cubic yttrium oxide in #206, missing Y atom, on Y bonded to 6 O at 2.28 Å on average, magnetization 3 μB per cell at charge +2 and 2 μB per cell at charge +1; HISS (remark: the spin is unsure; the host also self-traps holes; such values missed their lab check); vertical photoionization energy for hole emission from charge state +2: 2.75 eV